DFT results

r²SCAN predicts that V$_{6}$PtBe in Pm$\bar{3}$ has a ρ of 8.15 g/cm3, an energy relative to competing phases of 56 meV per atom, a cohesive energy per atom of 4.96 eV atom⁻¹ and a Fermi-level density of states of 1.01 per eV per atom.